Simulation summary

## diamond cubic elemental silicon, (Zn_Si + Ge_Si) complex, charge -1, spin 1/2, about Cs symmetry, nucleus: Si with 3 Si at 2.33 to 2.36 Å and 1 Zn at 2.35 Å, 3.88 Å from the atom with the most spin, mean of 2 alike
DD-PBE0 on HSE06 geometries results
remark: sensitive to the k-mesh; the isotropic part lacks core polarization
²⁹Si isotropic hyperfine coupling constant: -8.96 MHz
²⁹Si dipolar hyperfine coupling T (A∥ = a_iso + 2T): -4.03 MHz

## 4H-carborundum, (O_i + F_C) complex, 4H polytype, charge 0, spin 1/2, on the quasi-cubic site of C, about Cs symmetry, nucleus: Si with 4 C at 1.89 to 1.91 Å, 3.15 Å from the atom with the most spin
HSE results
remark: probably depends on the cell's size; the isotropic part lacks core polarization
²⁹Si isotropic hyperfine coupling constant: -106 MHz
²⁹Si dipolar hyperfine coupling T (A∥ = a_iso + 2T): -0.73 MHz

## sinoite (disilicon dinitride oxide), (v_N + O_N) complex, charge +1, spin 1/2, about C1 symmetry, nucleus: Si with 1 O at 1.61 Å and 2 N at 1.70 to 1.72 Å, with the most spin
PBEsol on HSE06 geometries results
remark: this charge is never the stable one; the isotropic part lacks core polarization
²⁹Si isotropic hyperfine coupling constant: -352 MHz
²⁹Si dipolar hyperfine coupling T (A∥ = a_iso + 2T): -30.1 MHz

## β-trisilicon tetranitride (space group P63/m, #176), Ge_Si center, charge -1, spin 1/2, about Cs symmetry, nucleus: Si with 4 N at 1.65 to 1.74 Å, 3.03 Å from the atom with the most spin, mean of 2 alike
PBEsol on HSE06 geometries results
remark: this charge is never the stable one; the isotropic part lacks core polarization
²⁹Si isotropic hyperfine coupling constant: -41.3 MHz
²⁹Si dipolar hyperfine coupling T (A∥ = a_iso + 2T): -4.28 MHz

## low quartz (silicon(IV) oxide), (P_Si + C_Si) complex, charge 0, spin 1/2, about C1 symmetry, nucleus: Si with 4 O at 1.61 to 1.62 Å, 2.89 Å from the atom with the most spin
r2SCAN on HSE06 geometries results
remark: this charge is never the stable one; the isotropic part lacks core polarization
²⁹Si isotropic hyperfine coupling constant: -11.2 MHz
²⁹Si dipolar hyperfine coupling T (A∥ = a_iso + 2T): -1.96 MHz

## zinc-blende SiGe (space group F-43m), vacancy of Ge, an ordered alloy, charge -1, spin 1/2, about Cs symmetry, nucleus: Si with 3 Ge at 2.42 to 2.46 Å, with the most spin
HSE results
remark: a lower, rearranged state exists; the state is in doubt; the ground state is unsure; the isotropic part lacks core polarization
²⁹Si isotropic hyperfine coupling constant: -389 MHz
²⁹Si dipolar hyperfine coupling T (A∥ = a_iso + 2T): -26.2 MHz